formula; symmetry; system; functional; remark; substitution energy [eV]
orthorhombic HfSi₂C₃; Imm2; lutetium on the hafnium site, 1 in every 9 substituted; DFT (r2SCAN); -; 1.37
MnAl; Pm-3m; Au substituting for Mn, 1 in 16; WC; doubtful: it includes the strain energy of another functional's geometry; -0.32
tetragonal Ga₂PtZr₂; P4/mbm; niobium on the zirconium site, 1 in every 12 substituted; MACE-MPA-0 (machine-learned potential); -; 0.92
Ag (silver); -; aluminum substitutional, 1 in every 27 substituted; DFT-PBEsol; -; -0.30
rhombohedral IrCa₃Ba; R3̄m; potassium on the barium site, 1 in every 7 substituted; hybrid DFT (HSE06); doubtful: it includes the strain energy of another functional's geometry; 0.22
cubic RuYKH₆; F4̄3m; rubidium on the potassium site, 1 in every 8 substituted; DFT-PBEsol; -; 0.87
Cu2InGaTe4; I-42m; Cd substituting for In, 1 in 4; SOGGA11; -; 0.05
trigonal VMo₃SeTe₇; P3m1; bromine on the tellurium site (site 6 of 7), 1 in every 21 substituted; SevenNet-0 (machine-learned potential); doubtful: it includes the strain energy of another functional's geometry; -0.27
V2O5; P-1; Y substituting for V (5-fold site), 1 in 8; r2SCAN+rVV10; doubtful: it includes the strain energy of another functional's geometry; 1.19
TiVInC; P-3m1; Zn substituting for In, 1 in 8; MACE-MPA-0 (machine-learned potential); -; 0.07
cubic Co (cobalt); Fm3̄m; hafnium substitutional, 1 in every 27 substituted; DFT-PBEsol; -; -0.06
tetragonal Hf₄CN₂; I4̄m2; boron on the nitrogen site (site 1 of 2), 1 in every 10 substituted; DFT (r2SCAN); -; 2.68
monoclinic SrGe₂O₅; C2/c; indium on the germanium site (6-fold site), 1 in every 8 substituted; DFT (r2SCAN); -; 1.90
orthorhombic ordered CdS₀.₂₅Te₀.₇₅; Amm2; bismuth on the tellurium site (site 2 of 2), 1 in every 12 substituted; AM05; doubtful: it includes the strain energy of another functional's geometry; 2.03
monoclinic ordered InP₀.₄Sb₀.₆; Cm; tin on the indium site (site 3 of 5), 1 in every 15 substituted; optPBE-vdW; doubtful; 0.66
rhombohedral ScHCl; R3̄m; bismuth on the scandium site, 1 in every 8 substituted; DFT (r2SCAN); doubtful: it includes the strain energy of another functional's geometry; 4.57